Computed values

When Y2FeAl6 [Fm-3m] is calculated with MACE-MPA-0 (machine-learned potential), the Voigt–Reuss–Hill shear modulus is 56.85 GPa, the Hill Young's modulus E_H is 138.8 GPa, the elastic stiffness coefficient c11 is 187.2 GPa, the elastic stiffness coefficient c12 is 30.59 GPa, the elastic stiffness coefficient c44 is 45.79 GPa and the maximum phonon frequency at Γ (simulation cell) is 350.4 cm⁻¹.